{"formula": "Cs2SnBr3Cl3", "sg": "R-3m", "case": "2 + 2 superlattice", "xc": "r2SCAN", "density [g/cc]": 3.904, "average nearest-neighbor distance ⟨d_NN⟩ [Å]": 2.795, "length of lattice vector a [Å]": 7.617, "length of lattice vector c [Å]": 37.11, "⟨d_NN⟩ for Cl [Å]": 2.464, "⟨d_NN⟩ for Br [Å]": 2.618}
{"formula": "BiAsSe₂Te", "case": "two-dimensional (2D) nanosheet, 180°-twisted bilayer, Te-on-Bi stacking", "xc": "r2SCAN", "remark": "doubtful", "electron affinity χ [eV]": 5.3}
{"formula": "orthorhombic ZrNbCN", "sg": "No. 47", "case": "superlattice with 3/3 periodicity", "xc": "PET-OMat-S (machine-learned potential)", "E_f [eV atom⁻¹]": -1.1}
{"formula": "Cs2HgPbF6", "sg": "P4/mmm", "case": "1 + 1 superlattice", "xc": "HSE06@PBE", "calculated electronic band gap [eV]": 1.8}
{"formula": "monoclinic NbPbSi₂C₂Sn₂", "sg": "No. 6", "case": "superlattice with 2/2 periodicity", "xc": "PBEsol", "Pb–neighbour distance averaged over the 8 closest atoms [Å]": 3.093, "Nb–neighbour distance averaged over the 8 closest atoms [Å]": 2.919}
{"formula": "antifluorite Rb₂Se", "xc": "PBEsol", "E_f [eV atom⁻¹]": -1.1}
{"formula": "cubic Nb₆IrAu", "sg": "No. 200", "case": "superlattice with 1/1 periodicity", "xc": "LDA", "atomic volume [Å³/atom]": 17}
{"formula": "SnSe₂", "case": "two-dimensional (2D) nanosheet, bilayer, 0° twist, Se atop Se", "xc": "MACE-MPA-0+D3(BJ) (machine-learned potential)", "interlayer binding energy of the bilayer [J m-2]": 0.233}
{"formula": "NiAs-type MoN", "sg": "No. 194", "xc": "PET-OMat-S (machine-learned potential)", "E_f [eV atom⁻¹]": -0.5, "observed": "MoN (phase not stated): formation enthalpy = -70 kJ/mol"}
{"formula": "tetragonal WSiGe", "sg": "No. 123", "case": "superlattice with 1/1 periodicity", "xc": "PBE", "density [g/cc]": 10.83, "average nearest-neighbor distance ⟨d_NN⟩ [Å]": 2.648, "length of lattice vector a [Å]": 3.286, "length of lattice vector c [Å]": 8.080, "Si–neighbour distance averaged over the 10 closest atoms [Å]": 2.681, "Ge–neighbour distance averaged over the 10 closest atoms [Å]": 2.699}
{"formula": "trigonal Ti₂NbVCr₂N₆", "sg": "No. 156", "case": "superlattice with 1/1 periodicity", "xc": "PET-OMat-S (machine-learned potential)", "E_f [eV atom⁻¹]": -1.1}
{"formula": "InAlGaN3", "sg": "Pmm2", "case": "2 + 2 superlattice", "xc": "PBEsol", "electron effective mass m* [m_0]": 0.14}